Calculated properties

DFT-HSE06 predicts that Pt_Zn in ilmenite-type zinc metagermanate [R3̄] (1 out of 8) has a substitution energy of 4.77 eV.